crystal & case & functional & remark & local magnetic moment on the Si atom in charge state +1, within its PAW sphere [Bohr magnetons] \\
\hline
rhombohedral perovskite LaAlO$_{3}$ & Si at an interstitial site (Si$_{\mathrm{i}}$) & r²SCAN & the spin is unsure; a lower state may be missing & 0.18 \\